crystal, symmetry, case, theory, remark, result, measured
LaScPt2, Amm2, -, r²SCAN+SOC, -, cell volume per atom 22 Å3/atom, -
Ba2Nb2O7, C2/m, pressure: 8 GPa, DFT-HSE06, -, min. optical phonon freq. at Γ (imag. as negative) -85.98 1/cm, -
Sn5SSeTe3, Cm, -, PET-MAD-S 1.6 (machine-learned potential), -, bulk modulus K 28 GPa, -
Heusler-type Mn3Si, -, "-3.6% strain along the [001] axis, no transverse cell relaxation", DFT-r2SCAN, -, calculated band gap 0.0 eV, "unstrained Mn3Si (Fm-3m): band gap = 0 eV (metallic, no gap)"
YMnCoGe2, F222, -, DFT-r2SCAN, -, magnetic moment per atom 1.0 Bohr magnetons per atom, -
Cd2GeSe4, I-4, -, DFT-r2SCAN, -, m_e* 0.15 m₀, -
CaP3, C2/m, at the lattice parameters of BaP3, DFT-PBEsol, -, min. optical phonon freq. at Γ (imag. as negative) 38.45 1/cm, -
Ca2MgSe3, P-3m1, -, GW (G0W0 from r²SCAN), -, calculated band gap 4.0 eV, -
RbHS, R3m, at 3 GPa, r²SCAN+D3(BJ), -, enthalpy relative to the Cmcm phase 14.62 meV atom⁻¹, -
half-Heusler ZrPtPb, -, at the lattice parameters of ZrPtSn, DFT (LDA), -, calculated band gap 0.9 eV, -
Ga4PAs2Sb, Amm2, -, GFN1-xTB (tight binding), without LO-TO splitting, ω_max(Γ) 283 1/cm, -
Sc3VO4Cl4, Fmm2, -, HSE12, doubtful: it includes the strain energy of another functional's geometry, mixing enthalpy with respect to Pmmn ScOCl and Pmmn VOCl 8.129 meV atom⁻¹, -